First-principles data

- the aqueous oxidation of the Si-H bond of Si(SiH3)3-H (a cluster model of silicon) by HO2⁻, 2 further explicit waters, etchant at 1 mol/L, multistep oxidation: ωB97M-V/SMD//B3LYP-D4 (remark: this method missed its lab check; probably too high, as this functional overestimates saddles with a long O-O bond) ZPE-uncorrected electronic energy of TS2 relative to separated reactants, H-O forming, Si-H and O-O breaking plus H transfer 44.2 kJ mol⁻¹
- Si-Si bond rupture of Si(OH)-Si under attack by HF2⁻ (with NH4⁺) in aqueous solution, at a corner of a ten-atom cage of silicon with H caps, as on a (111) face (cluster model), with 3 extra water molecules treated explicitly, 1 mol L⁻¹ preassembled etchant, via an associative pathway: ωB97M-V/SMD//B3LYP-D4 (remark: this method missed its lab check; no saddle was found, so a constrained structure stands in for it) ΔE_TS2 vs. isolated reactants, Si-Si scission + H transfer 8.2 kJ mol⁻¹
- oxidation of the Si-C bond of Si(OH)F2-CH3 (model cluster, low-k organosilicate) by aqueous HO2⁻, 3 more waters included explicitly, 1 mol dm⁻³ etchant, oxidation proceeds stepwise: ωB97M-V/SMD//B3LYP-D4 (remark: this method missed its lab check; probably too high, as this functional overestimates saddles with a long O-O bond) E_el(TS2) − E_el(separated reactants) for C-O bond formation and Si-C and O-O bond cleavage 41.4 kJ mol⁻¹
- aqueous Si(SiH3)2(OH)-GeH3 + OH⁻ reaction (Si–Ge cleavage, SiGe cluster model), explicit solvation by 3 further H2O, 1 mol dm⁻³ etchant, by an associative mechanism: ωB97M-V/SMD//B3LYP-D4 (remark: this method missed its lab check; no saddle was found, so a constrained structure stands in for it) ΔE(TS2, Si–Ge cleavage) relative to separated reactants -74.0 kJ mol⁻¹
- aqueous H2SO5 oxidation of Si(OH)F2-CH2SiH3 at its Si-C bond (cluster model of SiC or SiCO), +3 explicit H2O, [preassociated etchant] = 1 M, stepwise oxidation: ωB97M-V/SMD//B3LYP-D4 (remark: this method missed its lab check; probably too high, as this functional overestimates saddles with a long O-O bond) second-TS electronic energy referenced to the separated reactants, C-O forms, Si-C breaks, O-O breaks and H transfer 90.0 kJ mol⁻¹
- OH⁻-induced rupture of the Ge–Ge bond in the model germanium cluster GeH(GeH3)(OH)-GeH3 in water with N(CH3)4⁺ present, with 3 extra water molecules treated explicitly, 1 mol L⁻¹ preassembled etchant, via an associative pathway: ωB97M-V/SMD//B3LYP-D4 (remark: this method missed its lab check; the vibrations don't confirm a saddle) second-transition-state electronic energy ΔE measured from the isolated reactants (Ge–Ge bond scission) -6.0 kJ mol⁻¹